Computed values

tetragonal HgMg₂Te₃ (space group I4̄m2) / DFT (r2SCAN) / shear modulus 14 GPa / Young's modulus 36 GPa
orthorhombic Cu₃NbSe₂Te₂ (space group Cmm2) / r2SCAN+rVV10 / shear modulus 26 GPa / Young's modulus 64 GPa
α-CuO₆V₂ (space group P1̄) / r2SCAN+U+rVV10 / shear modulus 50 GPa / Young's modulus 129 GPa
monoclinic BaS₂Sn (space group P2₁/c) / DFT (r2SCAN) / shear modulus 15 GPa / Young's modulus 39 GPa